According to vdW-DF2, Ta$_{3}$TiV$_{6}$W$_{2}$ (space group R3m, #160) (remark: doubtful: it includes the strain energy of another functional's geometry) has an energy of mixing from Ta2V3W and Ti2V3W in the R-3m structure of 0.982 meV/atom.